Computed values

1. AuInTe2 (I-42m): HSEsol electron band mass 0.26 m_e